First-principles data

At the r2SCAN level, monoclinic Cu2ZnSiS4 (Pc) shows a dimensionless Fröhlich hole–LO-phonon coupling strength of 0.78 and an electron Fröhlich coupling constant of 0.31.

At the r2SCAN level, 2H delafossite YCuO2 shows a dimensionless Fröhlich hole–LO-phonon coupling strength of 4.0 and an electron Fröhlich coupling constant of 1.7.

At the r2SCAN level, Sc4C3 (I-43d) shows a dimensionless Fröhlich hole–LO-phonon coupling strength of 0.29 and an electron Fröhlich coupling constant of 0.38.

At the r2SCAN level, ZnTe shows a dimensionless Fröhlich hole–LO-phonon coupling strength of 0.50 and an electron Fröhlich coupling constant of 0.24.

At the r2SCAN level, tetragonal Sr3AlO4F (I4/mcm) shows a dimensionless Fröhlich hole–LO-phonon coupling strength of 6.7 and an electron Fröhlich coupling constant of 2.9.

At the r2SCAN level, orthorhombic MgSnN2 (Pna21) shows a dimensionless Fröhlich hole–LO-phonon coupling strength of 1.1 and an electron Fröhlich coupling constant of 0.43.

According to r2SCAN, Mg2FeH6 (Fm-3m) has a dimensionless Fröhlich hole–LO-phonon coupling strength of 7.8 and an electron Fröhlich coupling constant of 2.4.

At the r2SCAN level, Mg3MoO6 (R3) shows a dimensionless Fröhlich hole–LO-phonon coupling strength of 3.9 and an electron Fröhlich coupling constant of 3.9.

According to r2SCAN, orthorhombic ZnSnAsP (I212121) has a dimensionless Fröhlich hole–LO-phonon coupling strength of 0.17 and an electron Fröhlich coupling constant of 0.064.

According to r2SCAN, monoclinic AgAuP3 (C2/m) (remark: By 300 K the gap moves by over half of itself, which is too much for a theory of second order) has a dimensionless Fröhlich hole–LO-phonon coupling strength of 0.29 and an electron Fröhlich coupling constant of 0.27.

At the r2SCAN level, InAlSb2 (I-42d) shows a dimensionless Fröhlich hole–LO-phonon coupling strength of 0.15 and an electron Fröhlich coupling constant of 0.064.

At the r2SCAN level, orthorhombic Cu3PS4 (Pmn21) shows a dimensionless Fröhlich hole–LO-phonon coupling strength of 0.24 and an electron Fröhlich coupling constant of 0.24.